DFT results

## vacant oxygen site near the boundary between amorphous SiO2 and the (-201) face of β-phase Ga2O3, 5.1 Å into the amorphous SiO2 from interface 1, total charge 0, reaction: Si-Si + H2 → Si-H + H-Si
r²SCAN results
remark: one path at one site in one model; the reactants have a lower arrangement; not checked against measurements
activation energy of the forward reaction: 1.74 eV
reaction energy (negative = exothermic): -0.80 eV

## a Si dangling bond (backed by three C) near the interface of SiO2 on the polar faces of 4H-SiC, 0.8 Å into the 4H-SiC from interface 1, the Si face, (0001), of 4H-SiC against SiO2, total charge 0, reaction: Si• + H2S → Si-SH + H
HISS results
remark: one path at one site in one model; more than one step, with one saddle converged; not checked against measurements
activation energy of the forward reaction: 1.70 eV
energy of the transition state relative to the final state: 0.11 eV

## Si dangling bond back-bonded to three O atoms near the Si(001)/SiO2 interface, model 2, 2.6 Å into the amorphous SiO2 from interface 1, total charge 0, reaction: Si-H + H2S → Si-SH + H2
r2SCAN+rVV10 results
remark: one path at one site in one model; not checked against measurements
activation energy of the forward reaction: 2.52 eV
energy of the transition state relative to the final state: 2.26 eV
reaction energy (negative = exothermic): 0.26 eV

## dangling bond of N3≡Ga• type near the SiO2 interface with both polar faces of Al0.25Ga0.75N, 0.6 Å into the Al0.25Ga0.75N from interface 1, the metal face, (0001), of Al0.25Ga0.75N against SiO2, total charge 0, reaction: among the atoms of Ga-H + NH3, a step that breaks Ga-H, Ga-O and N-H and forms Al-N, Al-H, Ga-O and H-H
r2SCAN+rVV10 results
remark: one path at one site in one model; a more direct path may be much lower; the H2 is bound to the site; not checked against measurements
activation energy of the forward reaction: 1.92 eV
energy of the transition state relative to the final state: 0.77 eV

## O vacancy in the near-interface region of amorphous Al2O3 on a single WSe2 layer, 1.7 Å into the amorphous Al2O3 from interface 1, total charge 0, reaction: the O vacancy + H2 → 2 H on its cations
r2SCAN+rVV10 results
remark: one path at one site in one model; may include a change elsewhere in the stack; not checked against measurements
activation energy of the forward reaction: 0.93 eV
energy of the transition state relative to the final state: 1.80 eV
reaction energy (negative = exothermic): -0.87 eV

## O vacancy near the interface of a SiO2 layer on the polar faces of GaN, 6.1 Å into the amorphous SiO2 from interface 1, the Ga face, (0001), of GaN against SiO2, total charge 0, reaction: Si-Si + a free H atom → Si• + H-Si, or a bridge of H
r2SCAN+rVV10 results
remark: one path at one site in one model; the start was held apart, and is no minimum; a doubtful saddle; no saddle lies above both ends; not checked against measurements
activation energy of the forward reaction: 0.00 eV

## a regular Ge-Ge bond near the interface of GeO2 on Ge(001) (model 2), 0.0 Å into the Ge from interface 1, total charge 0, reaction: Ge-Ge + H2O → Ge-OH + H-Ge
r²SCAN results
remark: one path at one site in one model; the bonds that change differ from those named; not checked against measurements
activation energy of the forward reaction: 1.74 eV
energy of the transition state relative to the final state: 1.00 eV
reaction energy (negative = exothermic): 0.74 eV

## threefold-coordinated Si atom with one dangling bond and three Si neighbours, near the interface between Al2O3 and Si(001), 0.5 Å into the Si from interface 2, the lower (001) face of Si against Al2O3, total charge 0, reaction: Si-H + HF → Si-F + H2
RPBE results
remark: one path at one site in one model; not checked against measurements
activation energy of the forward reaction: 1.03 eV
energy of the transition state relative to the final state: 1.66 eV
reaction energy (negative = exothermic): -0.63 eV

## terminal O atom attached to only one Hf near the a-HfO2/monolayer WS2 heterointerface, 1.4 Å into the amorphous HfO2 from interface 1, total charge 0, reaction: O-H → bare O + H on a nearby anion
HISS results
remark: one path at one site in one model; not checked against measurements
activation energy of the forward reaction: 0.84 eV

## SiO2 on strained Si0.5Ge0.5(001), lattice-matched in-plane to Si, Si dangling bond (backed by two Si and one Ge, a centre of the Pb family) near the interface, 0.9 Å into the Si0.5Ge0.5 from interface 1, total charge -1, reaction: Si-H + H in a bond of the channel → bare Si + H2
HISS results
remark: one path at one site in one model; the bonds that change differ from those named; the same calculation in HSE06 missed its lab check
activation energy of the forward reaction: 1.11 eV

## normal Si-O bond in the near-interface region of the Si4O5N2/Si(001) stack, 1.4 Å into the amorphous Si4O5N2 from interface 1, total charge 0, reaction: among the atoms of Si-O + HF, a step that breaks F-H and forms Si-F and O-H
r2SCAN+rVV10 results
remark: one path at one site in one model; a more direct path may be much lower; not checked against measurements
activation energy of the forward reaction: 1.71 eV
energy of the transition state relative to the final state: 1.23 eV

## N vacancy near the interface of a Si3N4 layer on the polar faces of Al0.25Ga0.75N, 3.4 Å into the amorphous Si3N4 from interface 1, the metal face, (0001), of Al0.25Ga0.75N against Si3N4, total charge +1, reaction: the N vacancy + H2 → 2 H on its cations
r²SCAN results
remark: one path at one site in one model; not checked against measurements
activation energy of the forward reaction: 0.76 eV
energy of the transition state relative to the final state: 1.67 eV
reaction energy (negative = exothermic): -0.91 eV